First-principles data

| Crystal | Symmetry | Case | Method | Remark | Result |
|---|---|---|---|---|---|
| A15 Nb₃Sn | - | Co replacing Sn (Co_Sn), 1-in-8 replacement | DFT (PBEsol) | - | DOS within ~0.4 eV of EF 1.126 states/eV per atom |
| hexagonal CaMg₆Y | No. 187 | neutral vacancy on the Mg sublattice (V_Mg) (site 2 of 2), simulation box of 48 atoms | r²SCAN-L | - | DOS within ~0.4 eV of EF 0.693 states/eV per atom |
| trigonal Hf₃Ti₃C₂N₄ | No. 156 | Zr replacing Hf (Zr_Hf) (site 3 of 3), 1-in-12 replacement | r²SCAN+SOC | - | DOS within ~0.4 eV of EF 0.313 states/eV per atom |
| La4Ag3AuSi4 | Imm2 | - | DFT (PBEsol) | - | DOS within ~0.4 eV of EF 0.517 states/eV per atom; maximum zone-centre phonon frequency ω_max of the modelled cell 301.2 cm^-1 |
| cubic Bi₅S₈ | No. 216 | Se replacing S (Se_S) (3-fold site), 1-in-16 replacement | OFR2 | doubtful: the cell's symmetry or starting geometry may have kept it from a lower structure | DOS within ~0.4 eV of EF 0.344 states/eV per atom |
| tetragonal Zr₄RhCo | No. 97 | neutral H interstitial (Hᵢ), simulation box of 24 atoms | HSE06 hybrid DFT | - | DOS within ~0.4 eV of EF 0.823 states/eV per atom |
| tetragonal Ba₂InGa₇ | No. 115 | - | HSE06 hybrid DFT | - | DOS within ~0.4 eV of EF 0.237 states/eV per atom |
| trigonal Si₅C₃ | No. 156 | neutral Si-on-C antisite defect (Si_C) (site 2 of 3), simulation box of 32 atoms | HISS | - | DOS within ~0.4 eV of EF 0.096 states/eV per atom |
| SrCaPt6Ga4 | P6/mmm | - | r2SCAN meta-GGA | doubtful | DOS within ~0.4 eV of EF 0.231 states/eV per atom |
| hexagonal Mn₅FeGe₃ | No. 193 | Co replacing Mn (Co_Mn) (11-fold site), 1-in-20 replacement | DFT (PBEsol) | - | DOS within ~0.4 eV of EF 0.845 states/eV per atom; electron spin polarization in an energy window around EF -1.13 %; M_tot per cell 47.3 μB; highest spin magnetic moment among all atomic sites 2.295 μB |
| Fe2Co3Pd | P3m1 | - | MS-B86bl | - | DOS within ~0.4 eV of EF 0.920 states/eV per atom; electron spin polarization in an energy window around EF -63.32 %; highest spin magnetic moment among all atomic sites 2.756 μB |
| rhombohedral TaNbV₂O₆ | No. 146 | W replacing vanadium (W_V) (site 1 of 2), 1-in-8 replacement | DFT (PBEsol) | - | DOS within ~0.4 eV of EF 0.445 states/eV per atom; electron spin polarization in an energy window around EF -3.50 %; M_tot per cell 12.19 μB; highest spin magnetic moment among all atomic sites 1.470 μB |
| tetragonal ScCu₆Si₂ | No. 123 | Lu replacing Sc (Lu_Sc), 1-in-4 replacement | r2SCAN meta-GGA | - | DOS within ~0.4 eV of EF 0.323 states/eV per atom |
| Y2Pt | Pnma | (001) surface, 8.7 Å film | r²SCAN+D3(BJ)-ATM | - | DOS within ~0.4 eV of EF 0.929 states/eV per atom |
| tetragonal V₄SbSe₈ | No. 119 | - | TASK | - | DOS within ~0.4 eV of EF 0.420 states/eV per atom; electron spin polarization in an energy window around EF 68.40 %; highest spin magnetic moment among all atomic sites 2.182 μB |
| tetragonal Hf₂Nb₂In | No. 139 | Sn replacing In (Sn_In), 1-in-5 replacement | DFT (PBEsol) | - | DOS within ~0.4 eV of EF 0.858 states/eV per atom |
| tetragonal Ba₂IrO₄ | No. 139 | Lu replacing Ba (Lu_Ba), 1-in-10 replacement | MS-PBEl | - | DOS within ~0.4 eV of EF 0.429 states/eV per atom |
| hexagonal ZrZn₃ | No. 194 | Nb replacing Zr (Nb_Zr), 1-in-6 replacement | HSE06 hybrid DFT | - | DOS within ~0.4 eV of EF 0.317 states/eV per atom |
| Sc3RuAl3Sn2 | P-62m | W substituting for Sc, 1 in 9 | OFR2 | - | DOS within ~0.4 eV of EF 0.334 states/eV per atom |
| hexagonal UPtAl | No. 189 | Sn replacing Al (Sn_Al), 1-in-9 replacement | rVV10 | - | DOS within ~0.4 eV of EF 1.578 states/eV per atom; electron spin polarization in an energy window around EF 64.00 %; M_tot per cell 18.98 μB; highest spin magnetic moment among all atomic sites 1.882 μB |
| tetragonal SrAg₆As₂ | No. 123 | neutral vacancy on the As sublattice (V_As), simulation box of 36 atoms | HSE06 hybrid DFT | - | DOS within ~0.4 eV of EF 0.235 states/eV per atom |
| MgMoPd6 | P4/mmm | Cu substituting for Pd (next to 4 Mo and 8 Pd), 1 in 24 | r2SCAN meta-GGA | doubtful | DOS within ~0.4 eV of EF 0.465 states/eV per atom; M_tot per cell 2.947 μB; highest spin magnetic moment among all atomic sites 0.688 μB |
| CaPtAl2 | R3m | Na substituting for Ca, 1 in 8 | vdW-DF-cx | doubtful | DOS within ~0.4 eV of EF 0.395 states/eV per atom |
| SrZnSn | P63/mmc | Al substituting for Zn, 1 in 8 | r²SCAN+D3(BJ)-ATM | - | DOS within ~0.4 eV of EF 0.312 states/eV per atom |
| triclinic Mg₃In₂Sn₃ | No. 2 | Cd replacing Sn (Cd_Sn) (next to 4 In, 6 Mg and 2 Sn), 1-in-12 replacement | r2SCAN meta-GGA | doubtful: the cells may differ in a second way, such as a distortion that only some of them made, so their differences needn't come from the stated change | DOS within ~0.4 eV of EF 0.352 states/eV per atom |
| monoclinic MgZn₄ | No. 12 | - | r2SCAN meta-GGA | - | DOS within ~0.4 eV of EF 0.291 states/eV per atom |
| tetragonal TaIrCoAl | No. 99 | neutral Al-on-Ta antisite defect (Al_Ta), simulation box of 32 atoms | HISS | - | DOS within ~0.4 eV of EF 0.399 states/eV per atom |
| orthorhombic Sc₂Ga₅Al | No. 55 | neutral Ga-on-Al antisite defect (Ga_Al), simulation box of 32 atoms | DFT-LDA | - | DOS within ~0.4 eV of EF 0.380 states/eV per atom |
| Rh3Bi2S2 | I213 | P substituting for S, 1 in 8 | DFT (PBEsol) | - | DOS within ~0.4 eV of EF 0.515 states/eV per atom |
| Sc4PtZn2Ga | R-3m | neutral Sc-on-Zn antisite, 32-atom cell | HSE06 hybrid DFT | - | DOS within ~0.4 eV of EF 0.475 states/eV per atom |
| hexagonal Zr₄GaC₃ | No. 194 | neutral vacancy on the C sublattice (V_C) (site 1 of 2), simulation box of 48 atoms | HSE06 hybrid DFT | - | DOS within ~0.4 eV of EF 0.217 states/eV per atom |
| cubic TaCo₇ | No. 225 | - | r²SCAN+rVV10 | - | DOS within ~0.4 eV of EF 0.751 states/eV per atom; electron spin polarization in an energy window around EF -72.52 %; highest spin magnetic moment among all atomic sites 2.091 μB |